{"formula": "Ni2CoFe", "sg": "I4/mmm, no. 139", "xc": "phonons alone in PBEsol, with the spins held in order, at 300 K", "electron mean free path due to electron-phonon scattering at 300 K [nm]": 70.0, "electron-phonon resistivity ρ_e-ph at T = 300 K [μΩ·cm]": 1.98}
{"formula": "Mg3BO3F3", "sg": "P6_3/m, no. 176", "xc": "r2SCAN+rVV10", "bulk modulus B [GPa]": 119}